DFT results

At the DFT-r2SCAN level, hexagonal zinc oxide (space group No. 186) (wurtzite, (0001)[1-100] shear at a fixed hydrostatic pressure of 8 GPa, other stress components relaxed, stress and strain relative to the hydrostatic state) shows a d_min(Zn–O) at peak stress (neighbor pairs of the unstrained lattice) of 1.93 angstrom and a max. Zn-O interatomic distance at max. stress (zero-strain neighbor list) of 2.01 angstrom.